When a gold-on-magnesium substitution in rock-salt MgO (charge +2, spin 1/2, about D4h symmetry, nucleus: Mg with 6 O at 2.05 to 2.18 Å, 3.04 Å from the atom with the most spin, mean of 8 alike) is calculated with hybrid DFT (HSE06) (remark: the isotropic part lacks core polarization), the isotropic ²⁵Mg hyperfine coupling a is 0.73 MHz and the axial ²⁵Mg hyperfine coupling b (A∥ = a + 2b) is -0.10 MHz.